Simulation summary

We ran GGA-PBE on CaFeO2 in P4/mmm and found that its D(E_F) is 0.490 states/eV per atom, its average Fermi velocity is 3.363 10⁵ m/s, its near-E_F spin polarization is -66.53 % and its maximum site-projected spin moment is 2.646 μ_B. When fluorite-type CoSi2 in Fm-3m, cubic is calculated with GGA-PBE, the electronic density of states near the Fermi level (within about 0.2 eV) is 0.349 states/eV per atom and the average Fermi velocity is 7.431 10⁵ m/s.